CsRb5Au4I2 in C2 / DFT-PBEsol / CBM effective mass: 0.44 m0
monoclinic Cu2GeSTe3Zn in Cm, ε_[010] = +2.4%, uniaxial / r2SCAN+rVV10 / strain energy: 3.374 meV/atom / uniaxial stress σ (positive in tension): 1.826 GPa
Cs2HfBr4I2 in I4/mmm / DFT-PBEsol / K_0: 11 GPa
monoclinic BaNb2O6 in C2/m / DFT-PBEsol / K_0: 88 GPa
rhombohedral O6PbSc2Sn in R3 / MACE-MPA-0+D3(BJ) (machine-learned potential) / volume per atom: 13.2 Å3/atom
triclinic AlAs6B2GaIn2 in P1, cell parameters taken from In2AlGaB2P6 / DFT-r2SCAN (remark: without LO-TO splitting) / highest Γ-point phonon frequency: 701 cm-1
ZnCuIr4Sn4 in C2/m / SevenNet-l3i5 (machine-learned potential) / volume per atom: 18.6 Å3/atom
hexagonal HfN3TaV in P-6 / DFT-PBEsol / wavenumber of the lowest-lying optical phonon at the Brillouin zone centre (negative if imaginary): 130.6 cm-1 / basal-plane resistivity due to electron-phonon scattering at 300 K: 48.25 μΩ·cm / e-ph resistivity at 300 K (I ∥ c): 36.20 μΩ·cm / λ_ep: 0.423 / mean free path of electrons at 300 K: 5.463 nm
triclinic S4Se4Sn2WZr in P-1 / PET-MAD-S 1.6 (machine-learned potential) / volume per atom: 25.0 Å3/atom
orthorhombic Cd2O4Sn, ε_biax = -1.2% in the (100) plane / MACE-MPA-0 (machine-learned potential) / wavenumber of the lowest-lying optical phonon at the Brillouin zone centre (negative if imaginary): 70.83 cm-1
rhombohedral AsGa3InP3 in R3m / DFT (LDA) (remark: doubtful: it includes the strain energy of another functional's geometry) / enthalpy of formation: -0.31 eV/atom
orthorhombic Al3AsNP in Imm2, external pressure of 2.5 GPa / DFT-r2SCAN / longest As–neighbour distance in the first coordination sphere: 2.370 Å / dilatation ΔV/V: -2.227 %
orthorhombic NiTe2 in Pnnm / DFT-HSE06 / N(E) within ~0.2 eV of E_F: 0.398 states/eV per atom
monoclinic CsGeRbS4Th in P2/m / DFT-PBEsol (remark: without LO-TO splitting) / highest Γ-point phonon frequency: 298 cm-1
tetragonal GeIn2MgN4 in I-42m / HISS / volume per atom: 13.3 Å3/atom
monoclinic Ag2Bi2Cs3Rb in Pm / LC-ωPBE / K_0: 15 GPa
tetragonal Al2Se4Sr in P4/nbm / DFT-r2SCAN / single-crystal elastic constant C33: 101.5 GPa / single-crystal elastic constant C44: 21.70 GPa / highest zone-center phonon frequency of the computed cell: 445.5 cm-1 / Poisson's ratio (Voigt–Reuss–Hill average): 0.241 / aggregate compressional wave velocity V_P: 3.939 km s⁻¹ / transverse sound velocity v_t of the polycrystalline aggregate: 2.302 km s⁻¹
hexagonal GeIrZn2 in P6_3/mmc / SevenNet-l3i5 (machine-learned potential) / K_0: 119 GPa
hexagonal Ca4ClIN2 in P-6m2, ε_[11-20] = -1%, uniaxial / r2SCAN0 / calculated direct gap E_g,dir: 4.523 eV
orthorhombic CuIrMoW in Pmmm / SevenNet-l3i5 (machine-learned potential) / wavenumber of the lowest-lying optical phonon at the Brillouin zone centre (negative if imaginary): 80.98 cm-1
NaLi3B2F10 in C2/m, +1% biaxial strain in the (001) plane / DFT-HSE06 / calculated VBM–CBM gap: 9.52 eV
monoclinic AuCaO2 in C2/m / DFT-PBEsol / enthalpy of formation: -1.60 eV/atom
orthorhombic PtZn3 in Pmm2 / DFT-HSE06 / enthalpy of formation: -0.41 eV/atom
K2TeO3 in Cc / MACE-MPA-0 (machine-learned potential) (remark: without LO-TO splitting) / highest Γ-point phonon frequency: 677 cm-1